First-principles data

r2SCAN+rVV10 gives TlGaSb2O8 (space group Imm2, no. 44) a V/N of 11.8 A^3/atom.

r2SCAN+rVV10 gives Cs2CuHg2O4 (space group P-1, no. 2) a V/N of 22.9 A^3/atom.